formula; symmetry; case; method; remark; result
LiLa2FeO6; R-3; neutral Fe-on-Li antisite, 40-atom cell; HSE06 hybrid DFT; not the ground state; "calculated gap between the highest occupied and lowest unoccupied levels 1.206 eV; total spin moment ms of the cell 17 μ_B; max. atomic spin moment ms 3.300 μ_B"
double perovskite Sr2CoTeO6; -; Mn_{Co} defect, 1 in every 4 substituted; DFT (PBEsol); doubtful: the moment doesn't fit the electron count, so bands are partly filled on this k-mesh; calculated gap between the highest occupied and lowest unoccupied levels 0.000 eV
tetragonal Ga2Se2Te; I4_1md; Ti_{Ga} defect, 1 in every 16 substituted; HISS; -; "calculated gap between the highest occupied and lowest unoccupied levels 2.561 eV; total spin moment ms of the cell 1 μ_B; max. atomic spin moment ms 0.917 μ_B"
RuAl2; Fddd; Sr substituting for Ru, 1 in 8; HSE06 hybrid DFT; -; "calculated gap between the highest occupied and lowest unoccupied levels 0.000 eV; max. atomic spin moment ms 0.001 μ_B"
cubic CaSiO3 perovskite; Pm-3m; Ti substituting for Ca, 1 in 8; HISS; -; "calculated gap between the highest occupied and lowest unoccupied levels 4.581 eV; total spin moment ms of the cell 2 μ_B; max. atomic spin moment ms 1.734 μ_B"
trigonal In2BAs3; P3m1; Ga_{In} defect (site 4 of 4), 1 in every 16 substituted; HISS; -; calculated gap between the highest occupied and lowest unoccupied levels 0.046 eV
triclinic H8CdCuO4Cl4; P-1; -; DD-RSH-CAM; -; "calculated gap between the highest occupied and lowest unoccupied levels 6.481 eV; max. atomic spin moment ms 0.882 μ_B"
fergusonite yttrium niobate; C2/c; Ag_{Nb} defect, 1 in every 4 substituted; DD-PBE0; -; calculated gap between the highest occupied and lowest unoccupied levels 2.752 eV
1T-TiS2; P-3m1; -; r2SCAN+SOC; -; calculated gap between the highest occupied and lowest unoccupied levels 0.080 eV
alpha-lithium nitridovanadate; -; N_{Li}^{×} defect (next to 4 Li, 4 N and 2 V), supercell size: 48 atoms; M08-SO; -; calculated gap between the highest occupied and lowest unoccupied levels 4.855 eV
orthorhombic MgZn3Si2O8; Imm2; Si_{Zn}^{×} defect (4-fold site), supercell size: 28 atoms; evGW0@r2SCAN; -; calculated gap between the highest occupied and lowest unoccupied levels 2.591 eV
Nb3Se5; P1; -; BLYP; -; calculated gap between the highest occupied and lowest unoccupied levels 0.000 eV
stannite Cu2ZnSiTe4; I-42m; Ta_{Cu} defect, 1 in every 10 substituted; r2SCAN meta-GGA; doubtful: the moment doesn't fit the electron count, so bands are partly filled on this k-mesh; calculated gap between the highest occupied and lowest unoccupied levels 0.000 eV
rhombohedral BaCo2P2O8; R-3; V_{Co}^{×} defect, supercell size: 52 atoms; HSE06 hybrid DFT; -; "calculated gap between the highest occupied and lowest unoccupied levels 0.189 eV; total spin moment ms of the cell 23 μ_B; max. atomic spin moment ms 2.983 μ_B"
chalcopyrite copper indium diselenide; -; Co_{In} defect, 1 in every 10 substituted; r2SCAN meta-GGA; -; calculated gap between the highest occupied and lowest unoccupied levels 0.000 eV
rhombohedral Ga7AlAs7Sb; R3m; V_{Ga}^{×} defect (site 2 of 7), supercell size: 48 atoms; DFT (PBEsol); -; calculated gap between the highest occupied and lowest unoccupied levels 0.000 eV
trigonal In5AlSb6; P3m1; Li_{i}^{×} defect, supercell size: 36 atoms; N12; -; calculated gap between the highest occupied and lowest unoccupied levels 0.000 eV
wurtzite zinc sulfide; P6_3mc; Cr_{Zn} defect, with 25% chromium; WC; -; calculated gap between the highest occupied and lowest unoccupied levels 0.000 eV
tetragonal In4BiTe2; I4_1/amd; Pb_{Bi} defect, 1 in every 4 substituted; HSE06 hybrid DFT; -; calculated gap between the highest occupied and lowest unoccupied levels 0.000 eV
HgS; P42/mnm; -; DFT-LDA; -; calculated gap between the highest occupied and lowest unoccupied levels 0.000 eV
triclinic Ge7Si; P1; Mn_{Si} defect, 1 in every 4 substituted; PBE0; -; "calculated gap between the highest occupied and lowest unoccupied levels 0.000 eV; total spin moment ms of the cell 3 μ_B; max. atomic spin moment ms 4.017 μ_B"
orthorhombic Cd3ZnO4; Cmmm; Zn_{Cd}^{×} defect (site 1 of 2), supercell size: 32 atoms; DFT-LDA; -; calculated gap between the highest occupied and lowest unoccupied levels 0.000 eV
monoclinic Cd3HgZn4S8; Pm; Au_{Zn} defect (site 1 of 4), 1 in every 8 substituted; r2SCAN+rVV10; -; calculated gap between the highest occupied and lowest unoccupied levels 0.000 eV
ordered chalcopyrite zinc tin phosphide; -; Co_{Sn} defect, 1 in every 8 substituted; DFT (PBEsol); -; calculated gap between the highest occupied and lowest unoccupied levels 0.000 eV